DFT results

compound, space group, functional, remark, result
monoclinic CoMnAs₄, "P2/m, No. 10", GGA-PBEsol, -, mean density of states in a window of roughly ±0.2 eV centred on E_F 0.420 states/eV per atom; near-E_F spin polarization -59.11 %; largest on-site spin moment 0.619 μB
VAsCl, P3m1, MS2, -, magnetic moment per atom 0.3 μB/atom
Si3Ge2Sn, Imm2, B3PW91, -, calculated direct band gap 1.169 eV
monoclinic Al₃ScO₆, "Cm, No. 8", GGA-PBEsol, doubtful: it includes the strain energy of another functional's geometry, ΔE_f -3.2 eV per atom